Crystal; Symmetry; Case; Functional; Remark; Result
CsKAuSb; #11; -; DFT-r2SCAN; -; "harmonic mean of the directional hole effective masses 1.297 m_e; maximum phonon frequency at Γ (simulation cell) 176.5 1/cm"
Sc2CdO4; R3m; -; DFT (LDA); -; harmonic mean of the directional hole effective masses 1.139 m_e
CuAgB2S2Se2; #5; -; DFT-PBEsol; -; "harmonic mean of the directional hole effective masses 0.726 m_e; Voigt–Reuss–Hill shear modulus 35.49 GPa; aggregate Young's modulus Y (VRH) 95.44 GPa; maximum phonon frequency at Γ (simulation cell) 642.4 1/cm; CuBSSe–AgBSSe mixing energy (I212121 endmembers as reference) 25.88 meV per atom; Voigt-Reuss-Hill Poisson ratio ν_VRH 0.345"
BaPtS6; #2; -; vdW-DF-cx; doubtful; harmonic mean of the directional hole effective masses 1.177 m_e
Rb2NaAuO; #123; -; PBEsol+D3; doubtful; harmonic mean of the directional hole effective masses 1.210 m_e
GaAlB2N4; Amm2; -; DFT-PBEsol; -; "harmonic mean of the directional hole effective masses 0.619 m_e; Voigt–Reuss–Hill shear modulus 178.4 GPa; aggregate Young's modulus Y (VRH) 437.4 GPa; Voigt-Reuss-Hill Poisson ratio ν_VRH 0.226; Vickers hardness predicted by an empirical model 26.93 GPa"
rocksalt strontium monoxide; -; at 8 GPa; LDA (VWN); doubtful; harmonic mean of the directional hole effective masses 0.804 m_e
VIrSn; F-43m; -; DFT-PBEsol; doubtful; harmonic mean of the directional hole effective masses 0.423 m_e
K4ZnSb2; R-3m; -; vdW-DF2; doubtful; harmonic mean of the directional hole effective masses 1.562 m_e
BaSrPdPtH8; Cm; -; LAK; -; harmonic mean of the directional hole effective masses 1.526 m_e
InLaTe2; R3m; -; mTASK; -; harmonic mean of the directional hole effective masses 0.255 m_e
MgHgZnS3; #25; -; DFT-PBEsol; -; "harmonic mean of the directional hole effective masses 0.412 m_e; Voigt–Reuss–Hill shear modulus 20.99 GPa; aggregate Young's modulus Y (VRH) 56.84 GPa; Voigt-Reuss-Hill Poisson ratio ν_VRH 0.354; polycrystalline P-wave velocity 4.392 km/s"